Computed values

compound, symmetry, system, theory, total spin population on the Fe atoms [electrons], total spin population on the Ge atoms [electrons], total spin population on the Si atoms [electrons]
diamond cubic elemental silicon, "Fd-3m, cubic", "Fe_{i}-Ge_{Si} pair, q = +1, S = 3/2, approximate Cs symmetry", PBEsol on HSE06 geometries, 2.08, 0.00, 0.92